Computed values

Task: estimate the DD-RSH-CAM result for an aluminum interstitial in Mg3CdTe4 [P-43m, No. 215] (an ordered alloy).
Answer: nearest-neighbour Al–Te distance, charge state +3 2.62 Å, nearest-neighbour Al–Mg distance, charge state +1 2.99 Å and nearest-neighbour Al–Cd distance, charge state -1 2.53 Å